DFT results

* Ta2V3 in Fmmm, at 4 GPa: r2SCAN meta-GGA (remark: without LO-TO splitting) highest phonon wavenumber at q = 0 (without LO–TO splitting) 259 1/cm
* BaInP in #156: DFT (PBEsol) (remark: without LO-TO splitting) highest phonon wavenumber at q = 0 (without LO–TO splitting) 230 1/cm
* AgZn2GaSe4 in #121: Hartree-Fock (remark: without LO-TO splitting) highest phonon wavenumber at q = 0 (without LO–TO splitting) 252 1/cm
* BaMgF2 in R-3m: DFT-LDA (remark: without LO-TO splitting) highest phonon wavenumber at q = 0 (without LO–TO splitting) 369 1/cm
* BeZn3Se2STe in #8: PET-MAD-S 1.6 (machine-learned potential) (remark: without LO-TO splitting) highest phonon wavenumber at q = 0 (without LO–TO splitting) 466 1/cm
* ordered Cd0.5Hg0.5S in #26: DFT (PBEsol) (remark: without LO-TO splitting) highest phonon wavenumber at q = 0 (without LO–TO splitting) 292 1/cm
* SrPd2SiAs in I4mm: DFT (PBEsol) (remark: without LO-TO splitting) highest phonon wavenumber at q = 0 (without LO–TO splitting) 313 1/cm
* HfVPd2Si4 in #123: HSE06 hybrid DFT (remark: without LO-TO splitting) highest phonon wavenumber at q = 0 (without LO–TO splitting) 351 1/cm
* SnSiO3 in #148: DFT-LDA (remark: doubtful: it relaxed to a cell whose proportions differ from the given one's by over 8%; without LO-TO splitting) highest phonon wavenumber at q = 0 (without LO–TO splitting) 791 1/cm
* ordered Al0.25Ga0.75OF in #156: rVV10 (remark: without LO-TO splitting) highest phonon wavenumber at q = 0 (without LO–TO splitting) 685 1/cm
* ordered CsYMg0.5Cd0.5Se3 in #38: DFT (PBEsol) (remark: without LO-TO splitting) highest phonon wavenumber at q = 0 (without LO–TO splitting) 331 1/cm
* MgZn2WN4 in #121: DFT (PBEsol) (remark: without LO-TO splitting) highest phonon wavenumber at q = 0 (without LO–TO splitting) 887 1/cm
* ordered RbAgSe0.5Te0.5 in #187, (10-10)-plane biaxial strain: -1%: vdW-DF3-opt2 (remark: without LO-TO splitting) highest phonon wavenumber at q = 0 (without LO–TO splitting) 164 1/cm
* LaAuZnAs2 in #156: r2SCAN meta-GGA (remark: without LO-TO splitting) highest phonon wavenumber at q = 0 (without LO–TO splitting) 183 1/cm
* silver copper sulfide in #194: DFT (PBEsol) (remark: without LO-TO splitting) highest phonon wavenumber at q = 0 (without LO–TO splitting) 240 1/cm
* antifluorite dimagnesium carbide: vdW-DF3-opt1 (remark: without LO-TO splitting) highest phonon wavenumber at q = 0 (without LO–TO splitting) 407 1/cm